Formula & Space group & System & Method & Density of electronic states g(E) within roughly 0.2 eV on either side of the Fermi level [states/eV per atom] \\
\hline
Zr2Mo3Si4 & P2_1/c & (0 1 0) face, d_slab = 10.1 Å & hybrid DFT (HSE06) & 0.376 \\